Simulation summary

- regular Si–N bond near the nitrided SiO$_{2}$/Si(001) interface, 0.0 Å into the amorphous SiO2 from interface 2, total charge 0, reaction: Si-N + H2 → Si-H + H-N: HISS + transition-state theory with a kT/h prefactor (remark: one path at one site in one model; not checked against measurements) log10 of the ZPE-corrected forward rate constant in s⁻¹ at 125 °C -10.7, log10 of the ZPE-corrected forward rate constant in s⁻¹ at 400 °C -0.8, zero-point-corrected log10 of the reverse reaction rate in s⁻¹ at 125 °C -3.7, zero-point-corrected log10 of the reverse reaction rate in s⁻¹ at 400 °C 3.3
- regular As-As bond near the Al$_{2}$O$_{3}$/As-terminated In$_{0.5}$Ga$_{0.5}$As(001) interface, 1.2 Å into the In0.5Ga0.5As from interface 1, the upper As-terminated (001) face of In0.5Ga0.5As against Al2O3, total charge 0, reaction: among the atoms of As-As + NH3, a step that breaks As-Al, O-Al and N-H and forms As-H: HSE06 + transition-state theory with a kT/h prefactor (remark: one path at one site in one model; a more direct path may be much lower; the reactants have a lower arrangement; not checked against measurements) log10 of the ZPE-corrected forward rate constant in s⁻¹ at 125 °C 0.0, log10 of the ZPE-corrected forward rate constant in s⁻¹ at 400 °C 5.5
- V_O defect in the interface region of SiO$_{2}$ on GaN(1$\bar{1}$00), 0.7 Å into the amorphous SiO2 from interface 1, total charge 0, reaction: the O vacancy + H2 → 2 H on its cations: RPBE + transition-state theory with a kT/h prefactor (remark: one path at one site in one model; an end point may not be fully relaxed; more than one step, with one saddle converged; not checked against measurements) log10 of the ZPE-corrected forward rate constant in s⁻¹ at 125 °C -7.5, log10 of the ZPE-corrected forward rate constant in s⁻¹ at 400 °C 1.0
- normally bonded Si-Si pair near the interface between SiO$_{2}$ and the (001) face of Si$_{0.75}$Ge$_{0.25}$ constrained to the Si in-plane lattice parameter, 1.5 Å into the Si0.75Ge0.25 from interface 1, total charge +1, reaction: Si-H-Si → Si-Si + H on a nearby anion: HISS + transition-state theory with a kT/h prefactor (remark: one path at one site in one model; not checked against measurements) log10 of the ZPE-corrected forward rate constant in s⁻¹ at 125 °C -11.8, log10 of the ZPE-corrected forward rate constant in s⁻¹ at 400 °C -1.5, zero-point-corrected log10 of the reverse reaction rate in s⁻¹ at 125 °C -7.5, zero-point-corrected log10 of the reverse reaction rate in s⁻¹ at 400 °C 1.0
- Ge dangling bond backed by two Si and one Ge near the interface of SiO$_{2}$ on relaxed Si$_{0.5}$Ge$_{0.5}$(001), 0.5 Å into the Si0.5Ge0.5 from interface 2, total charge 0, reaction: Ge-H → H in one of that atom's back bonds: r2SCAN + transition-state theory with a kT/h prefactor (remark: one path at one site in one model; the same calculation in HSE06 missed its lab check) log10 of the ZPE-corrected forward rate constant in s⁻¹ at 125 °C -4.3, log10 of the ZPE-corrected forward rate constant in s⁻¹ at 400 °C 3.0
- O vacancy near an interface of the HfO$_{2}$/SiO$_{2}$/Si(110) stack, 0.4 Å into the amorphous SiO2 from interface 3, the second interface of SiO2 with HfO2, total charge 0, reaction: Si-Si + H2 → Si-H + H-Si: RPBE + transition-state theory with a kT/h prefactor (remark: one path at one site in one model; the reactants have a lower arrangement; not checked against measurements) log10 of the ZPE-corrected forward rate constant in s⁻¹ at 125 °C -12.4, log10 of the ZPE-corrected forward rate constant in s⁻¹ at 400 °C -1.8
- an O vacancy near the interface of GeO2 on Ge(001), 0.6 Å into the amorphous GeO2 from interface 1, total charge 0, reaction: among the atoms of Ge-Ge + HCl, a step that breaks Ge-Ge and O-H and forms Ge-Cl, Ge-O, Ge-H and Ge-O: HSE06 + transition-state theory with a kT/h prefactor (remark: one path at one site in one model; a more direct path may be much lower; may include a change elsewhere in the stack; not checked against measurements) log10 of the ZPE-corrected forward rate constant in s⁻¹ at 125 °C 7.5, log10 of the ZPE-corrected forward rate constant in s⁻¹ at 400 °C 9.9, zero-point-corrected log10 of the reverse reaction rate in s⁻¹ at 125 °C -14.4, zero-point-corrected log10 of the reverse reaction rate in s⁻¹ at 400 °C -3.0
- O vacancy near the interface of SiO$_{2}$ on both polar faces of 4H-SiC, 3.5 Å into the amorphous SiO2 from interface 1, the Si face, (0001), of 4H-SiC against SiO2, total charge 0, reaction: Si-Si + HF → Si-F + H-Si: HISS + transition-state theory with a kT/h prefactor (remark: one path at one site in one model; only one step of a longer route, starting from an intermediate; not checked against measurements) log10 of the ZPE-corrected forward rate constant in s⁻¹ at 125 °C 3.5, log10 of the ZPE-corrected forward rate constant in s⁻¹ at 400 °C 7.6, zero-point-corrected log10 of the reverse reaction rate in s⁻¹ at 125 °C -33.0, zero-point-corrected log10 of the reverse reaction rate in s⁻¹ at 400 °C -14.0
- Ga3≡N• dangling bond near the SiO$_{2}$/polar Al$_{0.25}$Ga$_{0.75}$N interfaces, 0.9 Å into the Al0.25Ga0.75N from interface 2, the N face, (000-1), of Al0.25Ga0.75N against SiO2, total charge 0, reaction: N-H + H′2 → N-H′ + HH′: HISS + transition-state theory with a kT/h prefactor (remark: one path at one site in one model; not checked against measurements) log10 of the ZPE-corrected forward rate constant in s⁻¹ at 125 °C -20.8, log10 of the ZPE-corrected forward rate constant in s⁻¹ at 400 °C -6.8, zero-point-corrected log10 of the reverse reaction rate in s⁻¹ at 125 °C -20.8, zero-point-corrected log10 of the reverse reaction rate in s⁻¹ at 400 °C -6.8
- V_N defect in the interface region of Al$_{2}$O$_{3}$ on Al$_{0.25}$Ga$_{0.75}$N(0001), 0.9 Å into the Al0.25Ga0.75N from interface 2, the N face, (000-1), of Al0.25Ga0.75N against Al2O3, total charge +2, reaction: H in the N vacancy → the vacancy + H on a nearby anion: HISS + transition-state theory with a kT/h prefactor (remark: one path at one site in one model; not checked against measurements) log10 of the ZPE-corrected forward rate constant in s⁻¹ at 125 °C -13.8, log10 of the ZPE-corrected forward rate constant in s⁻¹ at 400 °C -2.7
- oxygen vacancy near the a-SiO$_{2}$/β-Ga$_{2}$O$_{3}$($\bar{2}$01) interface, 5.1 Å into the amorphous SiO2 from interface 1, total charge +1, reaction: Si-H-Si → Si-Si + H on a nearby anion: r2SCAN + transition-state theory with a kT/h prefactor (remark: one path at one site in one model; not checked against measurements) log10 of the ZPE-corrected forward rate constant in s⁻¹ at 125 °C -16.9, log10 of the ZPE-corrected forward rate constant in s⁻¹ at 400 °C -4.5
- As dangling bond (backed by three Ga) near the interface of HfO$_{2}$ on GaAs(110), 1.3 Å into the GaAs from interface 1, the upper (110) face of GaAs against HfO2, total charge +1, reaction: As-H + H in a bond of the channel → bare As + H2: r2SCAN + transition-state theory with a kT/h prefactor (remark: one path at one site in one model; the bonds that change differ from those named; not checked against measurements) log10 of the ZPE-corrected forward rate constant in s⁻¹ at 125 °C -6.8, log10 of the ZPE-corrected forward rate constant in s⁻¹ at 400 °C 1.5
- unbroken Hf-O bond near the interface of monoclinic HfO$_{2}$(001) on top of amorphous SiO$_{2}$, 0.1 Å into the monoclinic HfO2 from interface 2, total charge 0, reaction: among the atoms of Hf-O + H2, a step that breaks Si-O and H-H and forms Si-H, Si-O and O-H: RPBE + transition-state theory with a kT/h prefactor (remark: one path at one site in one model; a more direct path may be much lower; not checked against measurements) log10 of the ZPE-corrected forward rate constant in s⁻¹ at 125 °C -17.0, log10 of the ZPE-corrected forward rate constant in s⁻¹ at 400 °C -4.5, zero-point-corrected log10 of the reverse reaction rate in s⁻¹ at 125 °C 3.5, zero-point-corrected log10 of the reverse reaction rate in s⁻¹ at 400 °C 7.6
- a Ga dangling bond (backed by three N) near the interface of Al2SiO5 on GaN(0001), 0.9 Å into the GaN from interface 1, the Ga face, (0001), of GaN against Al2SiO5, total charge 0, reaction: among the atoms of Ga• + H2, a step that breaks H-H and forms Ga-H: HISS + transition-state theory with a kT/h prefactor (remark: one path at one site in one model; a more direct path may be much lower; not checked against measurements) log10 of the ZPE-corrected forward rate constant in s⁻¹ at 125 °C 7.2, log10 of the ZPE-corrected forward rate constant in s⁻¹ at 400 °C 9.8
- •C(C)_3 defect near the interface of SiO$_{2}$ on diamond(111), 0.7 Å into the diamond from interface 1, total charge 0, reaction: C• + H2 → C-H + H: r2SCAN + transition-state theory with a kT/h prefactor (remark: one path at one site in one model; not checked against measurements) log10 of the ZPE-corrected forward rate constant in s⁻¹ at 125 °C 6.6, log10 of the ZPE-corrected forward rate constant in s⁻¹ at 400 °C 9.4, zero-point-corrected log10 of the reverse reaction rate in s⁻¹ at 125 °C 8.0, zero-point-corrected log10 of the reverse reaction rate in s⁻¹ at 400 °C 10.2